Simulation summary

Crystal & System & Method & Remark & Quadrupole coupling C_Q of ⁶⁷Zn [MHz] \\
\hline
a-InGaZnO$_4$ & Zn atom (bonded to 4 O; 3.82 Å from the defect) at an O vacancy (charge 0; the missing O was bonded to 1 In, 1 Ga and 2 Zn; nearest metals Ga at 1.5 Å, Zn at 1.7 Å, In at 2.3 Å, Zn at 2.6 Å and Zn at 3.3 Å) & HSE06 on r2SCAN geometries & such values missed their lab check; a learned potential made the glass & 23.0 \\